Computed values

With r²SCAN, we obtain for Ga2MgSe2Te2 [C2, monoclinic] ((100) in-plane biaxial strain of +2%, no out-of-plane cell relaxation) a ⟨d_NN⟩ of 2.530 Å, a smallest first-neighbour distance of magnesium of 2.632 Å and a longest Mg bond length in the first coordination shell of 2.832 Å.